- adsorbate-free Ge(100) with buckled Ge-Ge dimers in a p(2×2) arrangement, C atom (bonded to H and 2 C; C-C 1.38 to 1.48 Å) of intact adsorbed Pt(MeCp)Me3, surface coverage 0.78 nm⁻²: r2SCAN+rVV10 (remark: partly dissociated, with a bond stretched by over 18%; at best metastable, as a reacted form is lower) length of the C–H bond 1.08 Å, vertical offset Δz from the highest non-H atom of the pre-adsorption surface 2.4 Å
- clean Ti(0001) surface, C atom (in C3H7O; bonded to H, O and 2 C) of reacted iPrOH (split into C3H7O (on Ti) and H (on Ti)), surface coverage 0.84 nm⁻²: r2SCAN+rVV10 (remark: other products may be lower) length of the C–H bond 1.10 Å, length of the C–O bond 1.46 Å, C–C bond length 1.51 Å, vertical offset Δz from the highest non-H atom of the pre-adsorption surface 2.8 Å
- clean W(110) surface, C atom (bonded to H, 2 C and Mo; C-C 1.39 to 1.42 Å, C-Mo 2.42 Å; one of 5 alike) of intact adsorbed Mo(C6H6)2, surface coverage 0.88 nm⁻²: r2SCAN+rVV10 (remark: partly dissociated, with a bond stretched by over 18%) length of the C–H bond 1.08 Å, vertical offset Δz from the highest non-H atom of the pre-adsorption surface 4.2 Å
- α-cristobalite SiO2(101) slab with single (Q3) silanols at a coverage of 4.9 nm⁻², C atom (in C4H10GaO3; bonded to 3 H and C; one of 2 alike) of the adsorbed product of the step O-GaEt2* + O3 → O-GaEt(OOOEt)* (earlier: GaEt3 binds at O-H and loses Et as C2H6), surface coverage 0.61 nm⁻²: r2SCAN+rVV10 (remark: the product may have lower forms) length of the C–H bond 1.09 Å, C–C bond length 1.51 Å, vertical offset Δz from the highest non-H atom of the pre-adsorption surface 1.8 Å
- bare Pd(111), C atom (in C2H5Al; bonded to 2 H, C and Al) of reacted AlEt3 (split into C2H5Al (on Pd) and 2 × C2H5 (on Pd)), coverage 0.95 per nm²: r2SCAN+rVV10 (remark: other products may be lower) length of the C–H bond 1.10 Å, C–C bond length 1.54 Å, length of the C–Al bond 1.96 Å, vertical offset Δz from the highest non-H atom of the pre-adsorption surface 3.7 Å
- Pt(111), with a quarter layer of O in fcc hollows (2×2), C atom (in C5H4N; bonded to H, N and C) of reacted pyridine (split into C5H4N (on O and Pt) and H (on Pt)), coverage 0.94 per nm²: r2SCAN+rVV10 (remark: other products may be lower) length of the C–H bond 1.08 Å, length of the C–N bond 1.36 Å, C–C bond length 1.37 Å, vertical offset Δz from the highest non-H atom of the pre-adsorption surface 1.8 Å
- clean (-111) face of ZrO2 in the monoclinic phase, C atom (bonded to 2 H, C and Zn, and to Zr of the surface) of intact adsorbed ZnEt2, surface coverage 0.75 nm⁻²: r2SCAN+rVV10 length of the C–H bond 1.10 Å, C–C bond length 1.53 Å, length of the C–Zn bond 2.03 Å, distance from adsorbate C to the bonded surface Zr atom 2.82 Å, vertical offset Δz from the highest non-H atom of the pre-adsorption surface 1.8 Å
- uncovered, distorted (100) face of TaN in its cubic phase, C atom (bonded to H, 2 C and Zr; one of 5 alike) of intact adsorbed ZrCp(NMe2)3, surface coverage 0.65 nm⁻²: r2SCAN+rVV10 (remark: the thin slab distorts; the surface is metastable, as it has a lower form) length of the C–H bond 1.08 Å, C–C bond length 1.41 Å, length of the C–Zr bond 2.70 Å, vertical offset Δz from the highest non-H atom of the pre-adsorption surface 4.7 Å